Computed values

According to HSE06, Pb3SnS4 (C2/c) (-0.5% uniaxial strain along [001]) has a calculated band gap of 0.48 eV.
According to HSE06+D3, F6NS2Sb (C2/m) (remark: doubtful: two programs disagree under rev-vdW-DF2) has a volume of 17.6 Å³ per atom.
At the PET-OMat-S (machine-learned potential) level, NiW7 (Im-3m) shows a volume of 15.6 Å³ per atom.
At the HISS level, B8 BeSe (pressure: 4 GPa) shows a calculated band gap of 1.29 eV. In the lab, BeSe (adamantine, F-43m) at ambient pressure shows a band gap of 4.3 eV (300 K).
According to SevenNet-l3i5 (machine-learned potential), CrPRu (Pnma) has a bulk modulus of 158 GPa.
According to PET-OMat-S (machine-learned potential), TaMnCoRh (I-4m2) (remark: doubtful: it relaxed to a cell whose proportions differ from the given one's by over 8%) has a volume of 14.1 Å³ per atom.
According to PBEsol+DMFT, CCuN2 (P6_3/mmc) has a calculated band gap of 0.00 eV.
According to r2SCAN, Ag2Mo3NbW2 (Pmm2) (pressure: 3 GPa) has a lattice constant a of 3.229 Å, a lattice constant b of 6.478 Å, a lattice constant c of 6.203 Å, a density of 12.34 g/cm³, a mean distance to the nearest neighbour of 2.722 Å and a mean distance from the Mo site to its 14 nearest neighbours of 2.943 Å.